First-principles data

Crystal  Symmetry  Method  Total magnetic moment per atom [Bohr magnetons per atom]
YAgIn₂  I4/mmm  DFT (r2SCAN)  0.00